According to HSE06 ΔSCF on r2SCAN geometries, C on O's site next to C on O's site in monoclinic HfO2 (space group P21/c) (charge 0, on the O site with 4 Hf at 2.14 to 2.25 Å and the O site with 3 Hf at 2.04 to 2.14 Å, atom: Hf with 5 O at 2.02 to 2.42 Å and 2 C at 2.14 to 2.18 Å, 2.1 Å from the defect) (remark: such values missed their lab check, which had only other elements; the frozen core may make Hf's shifts 10 to 20% too large) has a Hf 4f XPS chemical shift relative to the defect-free host of -1.39 eV. At the r2SCAN ΔSCF on HSE06 geometries level, a Hf atom (bonded to 7 O at 1.93 to 2.63 Å and 1 H at 1.96 Å; bonded to the added H; 1.3 Å into the monoclinic HfO2 from the interface) at interstitial H (charge -1; 1.2 Å into the monoclinic HfO2 from the interface) in a stack of monoclinic HfO2(001) on amorphous SiO2 (remark: atoms' shifts narrowly missed their lab check; one small model of the interface; the frozen core made Hf's shifts 21% too large in test molecules) shows a Hf 4f BE shift vs. the same atom without the defect of -0.50 eV.